When Pd solute at the Σ5(210)[001] STGB in fcc Cu (substituting for Cu 1.7 Å from the boundary plane, one solute atom per 0.86 nm²) is calculated with r2SCAN meta-GGA (remark: this method missed its lab check), the energy change on moving the solute from a substitutional site in bulk Cu to the segregation site is -0.17 eV.